DFT results

DFT (LDA) predicts that HfSi (Cmmm) has a near-Fermi-level density of states (DOS, window half-width ≈ 0.2 eV) of 0.416 states/eV per atom.
TPSS predicts that Ti2SiGe (Pmmm) (-1% (001) biaxial strain) has a near-Fermi-level density of states (DOS, window half-width ≈ 0.2 eV) of 0.577 states/eV per atom.
DFT-r2SCAN predicts that Ag3PS4 (Pmn21) (+1.2% (001) biaxial strain) has a harmonic mean of the directional hole effective masses of 1.221 m₀, an E_strained − E_unstrained of 1.416 meV per atom and an average of the two in-plane principal stresses (tension taken as positive) of 0.955 GPa.
DFT-r2SCAN gives NiIn2 (P-3m1) a cell volume per atom of 19.2 Å^3/atom.
DFT-PBEsol predicts that SnGeSb2Te5 (P1) (P1 ordered phase, 44% dissimilar pairs) has a formation energy per atom of -0.10 eV/atom.
rSCAN predicts that TaSi4C5 (Imm2) (remark: doubtful: it includes the strain energy of another functional's geometry) has a formation energy per atom of -0.13 eV/atom.
non-SCC DFTB (tight binding) gives SiO2 (P6222) (+1.2% biaxial strain in the (0001) plane) an E_strained − E_unstrained of 1.610 meV per atom and an average of the two in-plane principal stresses (tension taken as positive) of 1.655 GPa.
revPBE gives Zr2CO (P4/mmm) a near-Fermi-level density of states (DOS, window half-width ≈ 0.2 eV) of 0.361 states/eV per atom and a mean Fermi speed of 7.461 10⁵ m/s.